Formula, Space group, Theory, Result
NaH2SI, No. 51, r²SCAN+rVV10 shifted to the HSE06 gap, refractive index at 589 nm (along a) 1.73; refractive index at 589 nm (along b) 1.83; refractive index at 589 nm (along c) 1.89
CsC3N3Se3, No. 15, r²SCAN+rVV10 shifted to the HSE06 gap, refractive index at 589 nm (at 30° from c) 1.80; refractive index at 589 nm (along b) 2.17; refractive index at 589 nm (at 33° from a) 3.63
PaSnCl6, R-3, r²SCAN+rVV10 shifted to the HSE06 gap, refractive index at 589 nm (across c) 1.92; refractive index at 589 nm (along c) 1.93
GdFe3(BO3)4, No. 152, r²SCAN+U shifted to the HSE06 gap, refractive index at 589 nm (across c) 2.02; refractive index at 589 nm (along c) 1.93
SrEuF4, No. 123, r²SCAN shifted to the HSE06 gap, refractive index at 589 nm (across c) 1.57; refractive index at 589 nm (along c) 1.55
Tl2NpGeS4, No. 10, r²SCAN+rVV10 shifted to the HSE06 gap, refractive index at 589 nm (along b) 3.41; refractive index at 589 nm (nearly perpendicular to the ab plane) 3.41; refractive index at 589 nm (at 6° from a) 3.47
BaFeN3, No. 26, r²SCAN shifted to the HSE06 gap, refractive index at 589 nm (along a) 1.36; refractive index at 589 nm (along b) 4.67; refractive index at 589 nm (along c) 1.98
K2CdCr2O8·2H2O, No. 2, r²SCAN shifted to the HSE06 gap, refractive index at 589 nm (at 14° from c) 1.90; refractive index at 589 nm (at 18° from a) 1.91; refractive index at 589 nm (nearly perpendicular to the ac plane) 1.93
KNb13O33, No. 12, r²SCAN shifted to the HSE06 gap, refractive index at 589 nm (at 9° from a) 2.18; refractive index at 589 nm (along b) 2.23; refractive index at 589 nm (nearly perpendicular to the ab plane) 2.27
ZnBeS2, No. 33, r²SCAN shifted to the HSE06 gap, refractive index at 589 nm (along a) 2.31; refractive index at 589 nm (along b) 2.33; refractive index at 589 nm (along c) 2.34
Ca2CoHfO6, P21/c, r²SCAN+U shifted to the HSE06 gap, refractive index at 589 nm (perpendicular to the bc plane) 2.57; refractive index at 589 nm (along c) 2.59; refractive index at 589 nm (along b) 2.61
Cs2AgCrCl6, No. 164, r²SCAN+U+rVV10 shifted to the HSE06 gap, refractive index at 589 nm (across c) 1.84; refractive index at 589 nm (along c) 1.88
Rb2NbOCl5, No. 107, r²SCAN+rVV10 shifted to the HSE06 gap, refractive index at 589 nm (across c) 1.89; refractive index at 589 nm (along c) 1.83
KBePaS4, No. 11, r²SCAN shifted to the HSE06 gap, refractive index at 589 nm (perpendicular to the ab plane) 2.56; refractive index at 589 nm (along a) 3.06; refractive index at 589 nm (along b) 3.64
ZnSb2, No. 14, r²SCAN+rVV10 shifted to the HSE06 gap, refractive index at 589 nm (at 3° from c) 4.19; refractive index at 589 nm (along b) 4.30; refractive index at 589 nm (nearly perpendicular to the bc plane) 4.42
K2Sc2PaS6, No. 12, r²SCAN+rVV10 shifted to the HSE06 gap, refractive index at 589 nm (along b) 2.08; refractive index at 589 nm (along a) 2.09; refractive index at 589 nm (perpendicular to the ab plane) 2.10
Mg3FeAl8Si10O36, No. 5, r²SCAN+U shifted to the HSE06 gap, refractive index at 589 nm (along c) 1.53; refractive index at 589 nm (along a) 1.53; refractive index at 589 nm (along b) 1.54
Li2CeAs2, No. 164, r²SCAN shifted to the HSE06 gap, refractive index at 589 nm (across c) 4.47; refractive index at 589 nm (along c) 3.90
C11H12N2O4S, No. 2, r²SCAN+rVV10 shifted to the HSE06 gap, refractive index at 589 nm (at 33° from a) 1.59; refractive index at 589 nm (at 11° from b) 1.88; refractive index at 589 nm (at 49° from c) 1.90
BiI2Cl, C2/m, r²SCAN shifted to the HSE06 gap+SOC, refractive index at 589 nm (at 43° from c) 2.75; refractive index at 589 nm (along b) 2.83; refractive index at 589 nm (at 24° from a) 3.54
BeAs2, P21/c, r²SCAN shifted to the HSE06 gap, refractive index at 589 nm (along c) 3.35; refractive index at 589 nm (along b) 3.50; refractive index at 589 nm (perpendicular to the bc plane) 3.65
FrLiTe, No. 129, r²SCAN+rVV10 shifted to the HSE06 gap, refractive index at 589 nm (across c) 2.38; refractive index at 589 nm (along c) 2.34
Rb3Tl3HgF8, No. 166, r²SCAN shifted to the HSE06 gap, refractive index at 589 nm (across c) 1.70; refractive index at 589 nm (along c) 1.71
Cs2AuF6, No. 139, r²SCAN shifted to the HSE06 gap, refractive index at 589 nm (across c) 1.70; refractive index at 589 nm (along c) 1.68
TlPaVO5, No. 15, r²SCAN shifted to the HSE06 gap, refractive index at 589 nm (along c) 2.20; refractive index at 589 nm (perpendicular to the bc plane) 2.36; refractive index at 589 nm (along b) 2.40
Na2AgBi, No. 63, r²SCAN+rVV10 shifted to the HSE06 gap, refractive index at 589 nm (along a) 4.01; refractive index at 589 nm (along b) 4.96; refractive index at 589 nm (along c) 3.68
Cs2YNpS4, P2/m, r²SCAN+rVV10 shifted to the HSE06 gap, refractive index at 589 nm (perpendicular to the ab plane) 2.24; refractive index at 589 nm (along b) 2.59; refractive index at 589 nm (along a) 2.68
Ba4In2Te2S5, No. 127, r²SCAN+rVV10 shifted to the HSE06 gap, refractive index at 589 nm (across c) 2.55; refractive index at 589 nm (along c) 2.66
Ca3N2, No. 164, r²SCAN shifted to the HSE06 gap, refractive index at 589 nm (across c) 2.51; refractive index at 589 nm (along c) 2.55
BaLu2CuO5, No. 62, r²SCAN shifted to the HSE06 gap, refractive index at 589 nm (along a) 2.12; refractive index at 589 nm (along b) 2.12; refractive index at 589 nm (along c) 2.01
RbCuMnS2, No. 119, r²SCAN shifted to the HSE06 gap, refractive index at 589 nm (across c) 2.51; refractive index at 589 nm (along c) 2.25
Cu2FeO4, No. 74, r²SCAN+U shifted to the HSE06 gap, refractive index at 589 nm (along a) 4.50; refractive index at 589 nm (along b) 4.91; refractive index at 589 nm (along c) 3.79